First-principles data

With DFT (r2SCAN), we obtain for La2MnPd4As3 (P-4m2) a resistivity times mean free path along worst axis of 36.1 ×10⁻¹⁶ Ω m².

With DFT (r2SCAN), we obtain for Mg7 Y1 (Fm3̄m, no. 225) a permittivity at 633 nm (ε1) of -11 and a permittivity at 633 nm (ε2) of 12.